IrPd2CoGe8 (C2, no. 5) by DFT (r2SCAN) => mean distance d_avg of the 9 nearest atoms from the Ir site 2.622 angstrom